First-principles data

We ran PBE+D3(BJ) on ScTaCl₈ (P2, No. 3) (remark: doubtful) and found that its volume is 26.6 Å³/atom.
When a 2D slab of WMoSSe₃ is calculated with PBEsol (remark: doubtful), the ionisation energy is 5.21 eV.
When a 2D slab of BiSbSe₃ (+2.25% equibiaxial in-plane strain) is calculated with PBE, the me* is 0.11 m_e.
We ran PBEsol on Mg₂HgSeTe₂ (I4̄m2, No. 119) (remark: doubtful) and found that its static εr is 12.0.